Computed values

1. Ga2O3 in the amorphous phase, O atom (bonded to 3 Ga; 3.24 Å from the defect) at an O vacancy holding two H (charge 0; as two H on metals; the missing O was bonded to 3 Ga; nearest metals Ga at 1.7 Å, Ga at 2.1 Å, Ga at 2.9 Å, Ga at 3.2 Å and Ga at 3.5 Å): DFT-r2SCAN (remark: not checked against measurements; a learned potential made the glass; with the core hole its sign may differ) initial-state O 1s binding-energy shift (relative to its element's mean in the defect-free film) 0.42 eV, initial-state O 1s binding-energy shift (relative to the same atom without the defect) 0.15 eV
2. amorphous indium gallium oxide with an atomic In:Ga ratio of 2:1, O atom (bonded to 2 In and 1 Ga; 3.32 Å from the defect) at an O vacancy holding one H (charge -1; as H on metal; the missing O was bonded to 2 In and 1 Ga; nearest metals Ga at 1.9 Å, In at 2.2 Å, In at 2.3 Å, In at 3.0 Å and In at 3.6 Å): DFT-r2SCAN (remark: not checked against measurements; a learned potential made the glass; it may ionize in a larger cell; metals trap two of the electrons, and in HSE06 such forms are almost never as stable as charge +1; includes a lasting rearrangement of the glass; without the cell's charged background, about 0.2 eV higher per unit of positive charge; with the core hole its sign may differ) initial-state O 1s binding-energy shift (relative to its element's mean in the defect-free film) 0.06 eV, initial-state O 1s binding-energy shift (relative to the same atom without the defect) 0.14 eV
3. amorphous InGaZnO4 generated with a cooling rate of 3 K/ps, O atom (bonded to 1 In, 1 Ga and 1 Zn; 3.00 Å from the defect) at an O vacancy holding one H (charge -1; as H on metal; the missing O was bonded to 1 In, 1 Ga and 2 Zn; nearest metals Zn at 1.3 Å, Ga at 1.9 Å, Zn at 1.9 Å, In at 2.6 Å and Ga at 3.2 Å): DFT-r2SCAN (remark: not checked against measurements; a learned potential made the glass; it may ionize in a larger cell; metals trap two of the electrons, and in HSE06 such forms are almost never as stable as charge +1; without the cell's charged background, about 0.2 eV higher per unit of positive charge; with the core hole its sign may differ) initial-state O 1s binding-energy shift (relative to its element's mean in the defect-free film) -0.58 eV, initial-state O 1s binding-energy shift (relative to the same atom without the defect) -0.06 eV
4. amorphous indium gallium oxide with an atomic In:Ga ratio of 1:1, O atom (bonded to 1 In and 2 Ga; 3.65 Å from the defect) at an O vacancy holding one H (charge -1; as H on metal; the missing O was bonded to 4 In; nearest metals In at 2.0 Å, In at 2.1 Å, In at 2.3 Å, In at 2.4 Å and In at 3.8 Å): DFT-r2SCAN (remark: not checked against measurements; a learned potential made the glass; it may ionize in a larger cell; metals trap two of the electrons, and in HSE06 such forms are almost never as stable as charge +1; without the cell's charged background, about 0.2 eV higher per unit of positive charge; with the core hole its sign may differ) initial-state O 1s binding-energy shift (relative to its element's mean in the defect-free film) -0.29 eV, initial-state O 1s binding-energy shift (relative to the same atom without the defect) -0.34 eV